DFT results

scalar-relativistic r2SCAN run on neutral Ga atom interacting with a neutral Pd atom in vacuum, lowest electronic state found, classical scattering by the repulsive part of the potential, Pd striking Ga at rest, by laboratory energy (remark: not checked against measurements) finished: S_n at 253 eV = 520 eV Å², S_n at 758 eV = 1000 eV Å², S_n at 2526 eV = 1800 eV Å², S_n at 7579 eV = 2920 eV Å²